Computed values

We ran harmonic transition-state theory on optB88-vdW//rev-vdW-DF2 on H atom transfer from adsorbed CH₂CHCH₂ to the Si-terminated NiSi₂(111) surface, leaving CH₂CHCH* (remark: the same calculation in rev-vdW-DF2 missed its lab check on barriers) and found that its base-10 logarithm of the forward reaction rate constant in s⁻¹ at 200 °C is -1.3, its base-10 logarithm of the forward reaction rate constant in s⁻¹ at 300 °C is 1.4, its base-10 logarithm of the forward reaction rate constant in s⁻¹ at 400 °C is 3.3 and its log10 of the reverse reaction rate per site in s⁻¹ at unit coverages and 300 °C is 1.3.

We ran harmonic transition-state theory on RPBE//rev-vdW-DF2 on MoF₂* + H* → MoF* + HF* on Mo(321) (remark: the path may rise further; only an estimate, as no saddle converged) and found that its log10 of the forward rate coefficient in s⁻¹ per surface site at 200 °C, for unit coverages of the reactants is -11.6, its log10 of the forward rate coefficient in s⁻¹ per surface site at 300 °C, for unit coverages of the reactants is -7.4, its log10 of the forward rate coefficient in s⁻¹ per surface site at 400 °C, for unit coverages of the reactants is -4.5 and its log10 of the reverse reaction rate per site in s⁻¹ at unit coverages and 300 °C is 2.2.

When scission of SiHF* into SiH* and F* on the (011) face of IrSi terminated by Si (axes b < a < c) is calculated with harmonic transition-state theory on r2SCAN+rVV10//rev-vdW-DF2 (remark: the same calculation in rev-vdW-DF2 missed its lab check on barriers), the base-10 logarithm of the forward reaction rate constant in s⁻¹ at 200 °C is 7.8, the base-10 logarithm of the forward reaction rate constant in s⁻¹ at 300 °C is 8.6, the base-10 logarithm of the forward reaction rate constant in s⁻¹ at 400 °C is 9.2 and the log10 of the reverse reaction rate per site in s⁻¹ at unit coverages and 300 °C is 8.7.

When CH₃CH(CH₂)NC(CH₃)NCH(CH₃)CH₃(ads) → CH₃CH(CH₃)NC(CH₃)NC(CH₂)CH₃(ads) + H(ads) on CoSi(100) with mixed Co/Si termination is calculated with harmonic transition-state theory on RPBE//rev-vdW-DF2 (remark: the barrier may be too low, as DFT didn't follow the whole path), the base-10 logarithm of the forward reaction rate constant in s⁻¹ at 200 °C is 4.1, the base-10 logarithm of the forward reaction rate constant in s⁻¹ at 300 °C is 5.7, the base-10 logarithm of the forward reaction rate constant in s⁻¹ at 400 °C is 6.8 and the log10 of the reverse reaction rate per site in s⁻¹ at unit coverages and 300 °C is 5.0.

We ran harmonic transition-state theory on RPBE//rev-vdW-DF2 on the elementary step C₂H₂* + * → CHC* + H* on Ru(101̄1) and found that its base-10 logarithm of the forward reaction rate constant in s⁻¹ at 200 °C is 7.9, its base-10 logarithm of the forward reaction rate constant in s⁻¹ at 300 °C is 8.9, its base-10 logarithm of the forward reaction rate constant in s⁻¹ at 400 °C is 9.6, its log10 of the reverse reaction rate per site in s⁻¹ at unit coverages and 300 °C is 6.0 and its log10 γ at 300 °C, γ = reaction probability per gas-surface collision is 0.0.

When the reaction CHC* → CH* + C* on Ni-terminated δ-Ni2Si(100) (axes b < a < c) is calculated with harmonic transition-state theory on optB88-vdW//rev-vdW-DF2 (remark: the same calculation in rev-vdW-DF2 missed its lab check on barriers), the base-10 logarithm of the forward reaction rate constant in s⁻¹ at 200 °C is -8.6, the base-10 logarithm of the forward reaction rate constant in s⁻¹ at 300 °C is -4.9, the base-10 logarithm of the forward reaction rate constant in s⁻¹ at 400 °C is -2.3 and the log10 of the reverse reaction rate per site in s⁻¹ at unit coverages and 300 °C is 3.8.

We ran harmonic transition-state theory on RPBE//rev-vdW-DF2 on the reaction AlF* → Al* + F* on Al-terminated γ-TiAl(110) (remark: the saddle has no imaginary mode on a rigid slab; may include the slab's own magnetism) and found that its base-10 logarithm of the forward reaction rate constant in s⁻¹ at 200 °C is 2.8, its base-10 logarithm of the forward reaction rate constant in s⁻¹ at 300 °C is 4.6, its base-10 logarithm of the forward reaction rate constant in s⁻¹ at 400 °C is 5.7, its log10 of the reverse reaction rate per site in s⁻¹ at unit coverages and 300 °C is 13.1 and its log10 γ at 300 °C, γ = reaction probability per gas-surface collision is 0.0.

We ran harmonic transition-state theory on r2SCAN+rVV10//rev-vdW-DF2 on the reaction TiBr4* + SiCl3* → TiBr3* + SiBrCl3* on Si-terminated C54-TiSi2(111) (remark: the same calculation in rev-vdW-DF2 missed its lab check on barriers; close to its periodic image, so may depend on the cell's size; further bonds break past the saddle) and found that its log10 of the forward rate coefficient in s⁻¹ per surface site at 200 °C, for unit coverages of the reactants is -6.7, its log10 of the forward rate coefficient in s⁻¹ per surface site at 300 °C, for unit coverages of the reactants is -3.4, its log10 of the forward rate coefficient in s⁻¹ per surface site at 400 °C, for unit coverages of the reactants is -1.0 and its log10 of the reverse reaction rate per site in s⁻¹ at unit coverages and 300 °C is 1.6.

When TaF₂* + H* → TaF* + HF* on Si-terminated TaSi₂(101̄2) is calculated with harmonic transition-state theory on RPBE//rev-vdW-DF2 (remark: the saddle is only one stage's, and another may be higher; DFT didn't follow the whole path), the log10 of the forward rate coefficient in s⁻¹ per surface site at 200 °C, for unit coverages of the reactants is -2.1, the log10 of the forward rate coefficient in s⁻¹ per surface site at 300 °C, for unit coverages of the reactants is 0.6, the log10 of the forward rate coefficient in s⁻¹ per surface site at 400 °C, for unit coverages of the reactants is 2.4 and the log10 of the reverse reaction rate per site in s⁻¹ at unit coverages and 300 °C is 8.1.

We ran harmonic transition-state theory on r2SCAN+rVV10//rev-vdW-DF2 on the elementary step SiH₃SiH₂* → SiH₃* + SiH₂* on Si-terminated RhSi(011) in the MnP structure (b < a < c setting) (remark: the same calculation in rev-vdW-DF2 missed its lab check on barriers; an adsorbate has partly split; the saddle has no imaginary mode on a rigid slab; the saddle is mainly another motion than the bond's breaking) and found that its base-10 logarithm of the forward reaction rate constant in s⁻¹ at 200 °C is 7.5, its base-10 logarithm of the forward reaction rate constant in s⁻¹ at 300 °C is 8.4 and its base-10 logarithm of the forward reaction rate constant in s⁻¹ at 400 °C is 9.1.

When the elementary step NH₃(ad) → NH₂(ad) + H(ad) on acac-modified Rh(111) (ligand density 1.9 nm⁻²) (1.57 nm² cell, acac: acetylacetonate) is calculated with harmonic transition-state theory on optB88-vdW//rev-vdW-DF2 (remark: the same calculation in rev-vdW-DF2 missed its lab check on clean surfaces' barriers), the base-10 logarithm of the forward reaction rate constant in s⁻¹ at 200 °C is -0.7, the base-10 logarithm of the forward reaction rate constant in s⁻¹ at 300 °C is 1.7, the base-10 logarithm of the forward reaction rate constant in s⁻¹ at 400 °C is 3.5 and the log10 of the reverse reaction rate per site in s⁻¹ at unit coverages and 300 °C is 4.5.

We ran harmonic transition-state theory on RPBE//rev-vdW-DF2 on CHCHCHCHC* dissociation into CHCHCHC* and CH* on the Al/Ir-terminated IrAl(110) surface and found that its base-10 logarithm of the forward reaction rate constant in s⁻¹ at 200 °C is 2.0, its base-10 logarithm of the forward reaction rate constant in s⁻¹ at 300 °C is 4.0, its base-10 logarithm of the forward reaction rate constant in s⁻¹ at 400 °C is 5.4 and its log10 of the reverse reaction rate per site in s⁻¹ at unit coverages and 300 °C is 3.2.